## tavorite lithium iron fluorosulfate
r2SCAN+U results
rigidity modulus: 26.4 GPa
modulus of elasticity in tension: 69.2 GPa
Poisson's ratio ν: 0.31
theoretical density: 3.23 g/cm3
bulk modulus of elasticity: 57.6 GPa
elastic anisotropy index Aᵁ: 1.1
experiment: density 3.23 g/cm³ (triclinic)

## orthorhombic CrNi5 in Cmmm
r²SCAN results
rigidity modulus: 103 GPa
modulus of elasticity in tension: 264 GPa
Poisson's ratio ν: 0.28
theoretical density: 8.82 g/cm3
bulk modulus of elasticity: 196 GPa
elastic anisotropy index Aᵁ: 0.97

## orthorhombic Ru2PtGa3 in Cmmm
r²SCAN results
rigidity modulus: 93.9 GPa
modulus of elasticity in tension: 246 GPa
Poisson's ratio ν: 0.31
theoretical density: 12.2 g/cm3
bulk modulus of elasticity: 218 GPa
elastic anisotropy index Aᵁ: 0.10

## SrCdP4O12 in P21/c
r²SCAN results
rigidity modulus: 29.3 GPa
modulus of elasticity in tension: 74.1 GPa
Poisson's ratio ν: 0.26
theoretical density: 3.59 g/cm3
bulk modulus of elasticity: 51.7 GPa
elastic anisotropy index Aᵁ: 0.48

## monoclinic RhGeTe4 in C2/m
r2SCAN+rVV10 results
rigidity modulus: 23.1 GPa
modulus of elasticity in tension: 61.0 GPa
Poisson's ratio ν: 0.32
theoretical density: 7.43 g/cm3
bulk modulus of elasticity: 51.8 GPa
elastic anisotropy index Aᵁ: 2.5

## tetragonal NiPd4Al5 in P4/mmm
r²SCAN results
rigidity modulus: 63.6 GPa
modulus of elasticity in tension: 170 GPa
Poisson's ratio ν: 0.34
theoretical density: 7.49 g/cm3
bulk modulus of elasticity: 173 GPa
elastic anisotropy index Aᵁ: 1.5

## ZnAlON in Pca21
r²SCAN results
rigidity modulus: 82.1 GPa
modulus of elasticity in tension: 213 GPa
Poisson's ratio ν: 0.30
theoretical density: 4.61 g/cm3
bulk modulus of elasticity: 177 GPa
elastic anisotropy index Aᵁ: 0.14

## HfNb2Te2 in I4/mmm
r2SCAN+rVV10 results
rigidity modulus: 38.3 GPa
modulus of elasticity in tension: 95.9 GPa
Poisson's ratio ν: 0.25
theoretical density: 8.96 g/cm3
bulk modulus of elasticity: 49.6 GPa
elastic anisotropy index Aᵁ: 3.2